DFT results

[r2SCAN meta-GGA] gallium nitride (GaN) (P6₃mc), wurtzite phase, under uniaxial compressive stress in the [0001] direction: d_min(Ga–N) at peak stress (neighbor pairs of the unstrained lattice) = 1.91 Å, d_max(Ga–N) at peak stress over pairs that are neighbors at zero strain = 1.94 Å